r2SCAN+rVV10 gives monoclinic Cl8 Hg1 Tl2 (C2/m) (orbitals: Cl Hg Tl) a share of Tl p at the top of a free layer's filled states of 0.00 %, a share of Cl s at the bottom of a free layer's empty states of 4 %, a share of Cl p at the bottom of a free layer's empty states of 48 %, a share of Hg s at the bottom of a free layer's empty states of 1 %, a share of Hg d at the bottom of a free layer's empty states of 0.00 % and a share of Tl s at the bottom of a free layer's empty states of 44 %.